DFT-r2SCAN gives an O atom (bonded to 1 In, 1 Ga and 2 Zn; 3.62 Å from the defect) at interstitial H (charge +1; as a hydroxyl; nearest metals Zn at 2.4 Å, Zn at 2.5 Å, In at 2.6 Å, In at 2.8 Å and Ga at 3.3 Å) in amorphous InGaZnO4 (cooled at 3 K/ps) (remark: not checked against measurements; a learned potential made the glass; without the cell's charged background, about 0.2 eV higher per unit of positive charge; with the core hole its sign may differ) an initial-state O 1s binding-energy shift (relative to its element's mean in the defect-free film) of 0.41 eV and an initial-state O 1s binding-energy shift (relative to the same atom without the defect) of 0.04 eV.